DFT results

scalar-relativistic Hartree-Fock gives a pair of neutral P and Cr atoms in vacuum (lowest potential curve found, separated-atom asymptote set to zero) (remark: not checked against measurements) an interaction energy (0.5 Å apart) of 769.6 eV, an interaction energy (0.6 Å apart) of 457.3 eV, an interaction energy (0.7 Å apart) of 288.1 eV, an interaction energy (0.8 Å apart) of 178.0 eV, an interaction energy (0.9 Å apart) of 108.9 eV and an interaction energy (1 Å apart) of 68.45 eV.
scalar-relativistic Hartree-Fock gives a pair of neutral Kr and Re atoms in vacuum (lowest potential curve found, separated-atom asymptote set to zero) (remark: not checked against measurements) an interaction energy (0.35 Å apart) of 9194.4 eV, an interaction energy (0.4 Å apart) of 6308.7 eV, an interaction energy (0.45 Å apart) of 4455.8 eV, an interaction energy (0.5 Å apart) of 3184.5 eV, an interaction energy (0.6 Å apart) of 1669.4 eV and an interaction energy (0.7 Å apart) of 946.3 eV.
scalar-relativistic MP2 predicts that an isolated pair of neutral N and Cl atoms (lowest electronic state found, relative to the separate atoms) (remark: not checked against measurements) has an interaction energy (0.1 Å apart) of 8947.7 eV, an interaction energy (0.125 Å apart) of 6292.2 eV, an interaction energy (0.15 Å apart) of 4660.6 eV, an interaction energy (0.2 Å apart) of 2804.3 eV, an interaction energy (0.25 Å apart) of 1793.4 eV and an interaction energy (0.3 Å apart) of 1191.3 eV.
scalar-relativistic MP2 predicts that an isolated pair of neutral Ar and Ta atoms (lowest electronic state found, relative to the separate atoms) (remark: not checked against measurements; lacks spin-orbit coupling, which matters here) has an interaction energy (1 Å apart) of 139.3 eV, an interaction energy (1.1 Å apart) of 92.05 eV, an interaction energy (1.2 Å apart) of 61.23 eV, an interaction energy (1.3 Å apart) of 41.38 eV, an interaction energy (1.4 Å apart) of 28.03 eV and an interaction energy (1.5 Å apart) of 19.03 eV.
scalar-relativistic ωB97M-V gives a pair of neutral Be and Ru atoms in vacuum (lowest potential curve found, separated-atom asymptote set to zero) (remark: not checked against measurements) an interaction energy (0.4 Å apart) of 725.0 eV, an interaction energy (0.45 Å apart) of 520.7 eV, an interaction energy (0.5 Å apart) of 382.9 eV, an interaction energy (0.6 Å apart) of 219.3 eV, an interaction energy (0.7 Å apart) of 130.4 eV and an interaction energy (0.8 Å apart) of 77.79 eV.
scalar-relativistic ωB97M-V gives an isolated pair of neutral Cl and Br atoms (lowest electronic state found, relative to the separate atoms) (remark: not checked against measurements) an interaction energy (1.1 Å apart) of 72.80 eV, an interaction energy (1.2 Å apart) of 45.99 eV, an interaction energy (1.3 Å apart) of 28.25 eV, an interaction energy (1.4 Å apart) of 16.65 eV, an interaction energy (1.5 Å apart) of 9.139 eV and an interaction energy (1.6 Å apart) of 4.331 eV.
scalar-relativistic Hartree-Fock predicts that a pair of neutral V and Ru atoms in vacuum (lowest potential curve found, separated-atom asymptote set to zero) (remark: not checked against measurements) has an interaction energy (0.25 Å apart) of 10375.6 eV, an interaction energy (0.3 Å apart) of 6848.3 eV, an interaction energy (0.35 Å apart) of 4577.5 eV, an interaction energy (0.4 Å apart) of 3194.2 eV, an interaction energy (0.45 Å apart) of 2296.7 eV and an interaction energy (0.5 Å apart) of 1686.5 eV.
scalar-relativistic r2SCAN predicts that a pair of neutral Na and Sb atoms in vacuum (lowest potential curve found, separated-atom asymptote set to zero) (remark: not checked against measurements) has an interaction energy (0.5 Å apart) of 1081.6 eV, an interaction energy (0.6 Å apart) of 621.7 eV, an interaction energy (0.7 Å apart) of 384.6 eV, an interaction energy (0.8 Å apart) of 247.4 eV, an interaction energy (0.9 Å apart) of 155.9 eV and an interaction energy (1 Å apart) of 98.15 eV.
scalar-relativistic CCSD(T) gives an isolated pair of neutral Li and F atoms (lowest electronic state found, relative to the separate atoms) (remark: not checked against measurements; less sure, as one determinant describes the pair poorly) an interaction energy (0.1 Å apart) of 2223.4 eV, an interaction energy (0.125 Å apart) of 1583.4 eV and an interaction energy (0.15 Å apart) of 1173.1 eV.
scalar-relativistic Hartree-Fock predicts that a pair of neutral Si and Hg atoms in vacuum (lowest potential curve found, separated-atom asymptote set to zero) (remark: not checked against measurements) has an interaction energy (1.2 Å apart) of 56.19 eV, an interaction energy (1.3 Å apart) of 37.05 eV, an interaction energy (1.4 Å apart) of 24.70 eV, an interaction energy (1.5 Å apart) of 16.55 eV, an interaction energy (1.6 Å apart) of 11.09 eV and an interaction energy (1.8 Å apart) of 4.888 eV.
scalar-relativistic PBE0 gives a pair of neutral Ar and Hg atoms in vacuum (lowest potential curve found, separated-atom asymptote set to zero) (remark: not checked against measurements) an interaction energy (2.2 Å apart) of 2.423 eV, an interaction energy (2.4 Å apart) of 1.314 eV, an interaction energy (2.6 Å apart) of 0.710 eV, an interaction energy (2.8 Å apart) of 0.378 eV, an interaction energy (3 Å apart) of 0.196 eV and an interaction energy (3.25 Å apart) of 0.080 eV.
scalar-relativistic ωB97M-V predicts that a pair of neutral La and Ta atoms in vacuum (lowest potential curve found, separated-atom asymptote set to zero) (remark: not checked against measurements; lacks spin-orbit coupling, which matters here) has an interaction energy (1.1 Å apart) of 193.1 eV, an interaction energy (1.2 Å apart) of 124.7 eV, an interaction energy (1.3 Å apart) of 80.26 eV, an interaction energy (1.4 Å apart) of 51.24 eV, an interaction energy (1.5 Å apart) of 31.70 eV and an interaction energy (1.6 Å apart) of 18.92 eV.
scalar-relativistic ωB97M-V predicts that a pair of neutral Rb and Tl atoms in vacuum (lowest potential curve found, separated-atom asymptote set to zero) (remark: not checked against measurements; lacks spin-orbit coupling, which matters here) has an interaction energy (1.1 Å apart) of 175.5 eV, an interaction energy (1.2 Å apart) of 117.1 eV, an interaction energy (1.3 Å apart) of 79.65 eV, an interaction energy (1.4 Å apart) of 55.00 eV, an interaction energy (1.5 Å apart) of 38.44 eV and an interaction energy (1.6 Å apart) of 27.12 eV.
scalar-relativistic ωB97M-V gives a pair of neutral Tc and Sn atoms in vacuum (lowest potential curve found, separated-atom asymptote set to zero) (remark: not checked against measurements) an interaction energy (2.4 Å apart) of -1.923 eV.
scalar-relativistic CCSD(T) predicts that an isolated pair of neutral Si and Nb atoms (lowest electronic state found, relative to the separate atoms) (remark: not checked against measurements) has an interaction energy (0.25 Å apart) of 6477.5 eV, an interaction energy (0.3 Å apart) of 4224.6 eV, an interaction energy (0.35 Å apart) of 2915.4 eV, an interaction energy (0.4 Å apart) of 2102.5 eV, an interaction energy (0.45 Å apart) of 1536.4 eV and an interaction energy (0.5 Å apart) of 1119.4 eV.
scalar-relativistic r2SCAN predicts that an isolated pair of neutral Tc and Cs atoms (lowest electronic state found, relative to the separate atoms) (remark: not checked against measurements; r2SCAN's free Tc atom has a configuration that isn't the lowest in CCSD(T)) has an interaction energy (1.8 Å apart) of 8.594 eV, an interaction energy (2 Å apart) of 3.034 eV, an interaction energy (2.2 Å apart) of 1.056 eV, an interaction energy (2.4 Å apart) of -0.002 eV and an interaction energy (2.6 Å apart) of -0.312 eV.